r²SCAN run on cesium thallium oxide CsTlO2 (P6_3/mmc) finished: density = 8.40 g/cm³, energy above competing phases = 21 meV/atom, cohesive energy = 3.17 eV/atom
r²SCAN run on Ag2 Fe1 Se4 Si1 (Pmn2_1) finished: density = 5.30 g/cm³, energy above competing phases = 33 meV/atom, cohesive energy = 3.48 eV/atom
r2SCAN+U run on rubidium cobalt chloride Rb2CoCl5 (P4/mmm) finished: density = 2.84 g/cm³, energy above competing phases = 51 meV/atom
r²SCAN run on FeTaO4 (P2/c) finished: density = 7.63 g/cm³, energy above competing phases = 1 meV/atom, cohesive energy = 6.50 eV/atom
r²SCAN run on NaSi (C2/c) finished: density = 1.79 g/cm³, energy above competing phases = -62 meV/atom, cohesive energy = 2.94 eV/atom
r²SCAN run on erbium iron cobalt boride ErFe2Co2B (Cmm2) finished: density = 8.91 g/cm³, energy above competing phases = 107 meV/atom, states at Fermi level = 0.37 per eV per atom
r²SCAN run on Ge1 S4 Zn2 (I-42m) finished: density = 3.70 g/cm³, energy above competing phases = 7 meV/atom, cohesive energy = 3.39 eV/atom
r²SCAN run on Cd1 O6 Sb2 (P-31m) finished: density = 6.49 g/cm³, energy above competing phases = -47 meV/atom, cohesive energy = 4.12 eV/atom
r²SCAN run on Ce-Mg-Ag compound CeMgAg (P-62m) finished: density = 5.89 g/cm³, energy above competing phases = -27 meV/atom, cohesive energy = 3.05 eV/atom, states at Fermi level = 0.87 per eV per atom
r²SCAN run on Zr6Pb2O (P4/mnc) finished: density = 8.79 g/cm³, energy above competing phases = 124 meV/atom, cohesive energy = 5.51 eV/atom, states at Fermi level = 0.56 per eV per atom
rev-vdW-DF2 run on InS (P63/mmc) finished: density = 4.56 g/cm³, energy above competing phases = 16 meV/atom [observed: InS (orthorhombic, Pnnm): density = 5.2 g/cm³ (298 K)]
r²SCAN run on chalcopyrite ZnSnAs2 (I-42d) finished: density = 5.48 g/cm³, energy above competing phases = -93 meV/atom, cohesive energy = 2.88 eV/atom [observed: density = 5.53 g/cm³ (298 K, pycnometry)]
r²SCAN run on β-Si3N4 finished: density = 3.20 g/cm³, energy above competing phases = -500 meV/atom, cohesive energy = 6.02 eV/atom [observed: density = 3200 kg/m³, or 3.2 g/cm³ (β); Si3N4 (α, P31c): cohesive energy = 3993.2 kJ/mol]
r2SCAN+rVV10 run on niobium selenide NbSe4 (P-1) finished: density = 5.48 g/cm³, energy above competing phases = 33 meV/atom, cohesive energy = 4.13 eV/atom
r²SCAN run on CaOsSi2 (P21/m) finished: density = 6.53 g/cm³, energy above competing phases = 6 meV/atom, cohesive energy = 5.47 eV/atom, states at Fermi level = 0.38 per eV per atom
r²SCAN run on Mn-Co-Al compound MnCo2Al4 (P4/mmm) finished: density = 4.98 g/cm³, energy above competing phases = 67 meV/atom, cohesive energy = 4.23 eV/atom, states at Fermi level = 0.39 per eV per atom
r²SCAN run on Dy-Mg compound Dy5Mg2 (I4/mmm) finished: density = 6.98 g/cm³, states at Fermi level = 1.03 per eV per atom
r²SCAN run on tantalum tungsten boride TaWB (Cmcm) finished: density = 16.22 g/cm³, energy above competing phases = 21 meV/atom, cohesive energy = 7.96 eV/atom, states at Fermi level = 0.29 per eV per atom
r2SCAN+rVV10 run on Mg1 O8 Te3 (P4_2/m) finished: density = 6.10 g/cm³, energy above competing phases = 97 meV/atom, cohesive energy = 4.05 eV/atom
r2SCAN+rVV10 run on P1 Te2 Ti2 (R-3m) finished: density = 5.73 g/cm³, energy above competing phases = -12 meV/atom, cohesive energy = 4.72 eV/atom, states at Fermi level = 0.40 per eV per atom
r²SCAN run on CaNb4O10 (P1) finished: density = 5.13 g/cm³, energy above competing phases = 104 meV/atom, cohesive energy = 6.62 eV/atom
r2SCAN+rVV10 run on As7 Ge4 In1 Rb2 (P2_1/m) finished: density = 4.94 g/cm³, energy above competing phases = 8 meV/atom, cohesive energy = 3.29 eV/atom
r²SCAN run on barium strontium niobium oxide Ba3SrNb2O9 (P-3m1) finished: density = 5.86 g/cm³, energy above competing phases = 8 meV/atom, cohesive energy = 6.25 eV/atom
r2SCAN+rVV10 run on 2H-WS2 (P6_3/mmc) finished: density = 7.58 g/cm³, energy above competing phases = -916 meV/atom, cohesive energy = 5.77 eV/atom [observed: density = 7.5 g/cm³ (C7), cohesive energy = 5.71 eV per atom (heats of formation)]
r²SCAN run on O1 S4 Zn5 (I-4m2) finished: density = 4.42 g/cm³, energy above competing phases = 56 meV/atom, cohesive energy = 3.26 eV/atom
r²SCAN run on zinc platinum oxide ZnPt3O6 (Cmmm) finished: density = 11.06 g/cm³, energy above competing phases = -33 meV/atom, cohesive energy = 4.41 eV/atom
r²SCAN run on Pt-Au-Ga compound PtAu3Ga2 (Cmc2_1) finished: density = 15.13 g/cm³, energy above competing phases = 60 meV/atom, cohesive energy = 3.84 eV/atom, states at Fermi level = 0.26 per eV per atom
r²SCAN run on scandium sulfide Sc4S3 (Cmmm) finished: density = 3.41 g/cm³, energy above competing phases = 11 meV/atom, states at Fermi level = 0.47 per eV per atom
r²SCAN run on Cs1 Ge1 S2 Se3 Ta1 (P-1), no spin finished: density = 4.83 g/cm³, cohesive energy = 4.19 eV/atom
r²SCAN run on Np-Ni-Ir compound Np2NiIr3 (R-3m) finished: density = 17.76 g/cm³, energy above competing phases = -36 meV/atom, cohesive energy = 6.48 eV/atom, states at Fermi level = 1.04 per eV per atom
r²SCAN run on Li-Sr-Ag compound LiSrAg2 (P6_3/mmc) finished: density = 5.20 g/cm³, energy above competing phases = 9 meV/atom, cohesive energy = 2.50 eV/atom, states at Fermi level = 0.36 per eV per atom
r2SCAN+rVV10 run on barium lanthanum aluminum oxide BaLaAlO4 (P2_12_12_1) finished: density = 5.90 g/cm³, energy above competing phases = -13 meV/atom, cohesive energy = 6.56 eV/atom